First-principles data

1. Li₂MgZrO₄ (Imm2, No. 44): r2SCAN meta-GGA ΔE_f -2.96 eV atom⁻¹